[r²SCAN] Fe6NiZnC (I-4m2): density = 7.71 g/cc, energy above the convex hull of competing phases = 158 meV per atom, cohesive energy per atom = 4.54 eV atom⁻¹, total DOS at the Fermi energy = 0.88 per eV per atom
[r2SCAN+rVV10] C1 Cl1 Lu1 (C2/m): density = 6.71 g/cc, energy above the convex hull of competing phases = 91 meV per atom, cohesive energy per atom = 6.01 eV atom⁻¹, total DOS at the Fermi energy = 0.21 per eV per atom
[r²SCAN] K3 Rb1 S2 (P-4m2): density = 2.09 g/cc, energy above the convex hull of competing phases = 11 meV per atom
[r²SCAN] Cs2RhPdH6 (Fm-3m): density = 5.60 g/cc, cohesive energy per atom = 2.49 eV atom⁻¹, total DOS at the Fermi energy = 0.18 per eV per atom
[GGA-PBE] Pb1 S12 Se1 (Cm): density = 2.36 g/cc, energy above the convex hull of competing phases = 100 meV per atom, cohesive energy per atom = 3.00 eV atom⁻¹
[r2SCAN+rVV10] H4 O4 Si1 (I4_1/a): density = 1.72 g/cc, energy above the convex hull of competing phases = 58 meV per atom, cohesive energy per atom = 4.51 eV atom⁻¹
[r2SCAN+U] Na2Fe3F8 (R-3m): density = 3.43 g/cc, energy above the convex hull of competing phases = 34 meV per atom
[r2SCAN+rVV10] LiLaTe2 (R-3m): density = 5.29 g/cc, energy above the convex hull of competing phases = 33 meV per atom, cohesive energy per atom = 4.30 eV atom⁻¹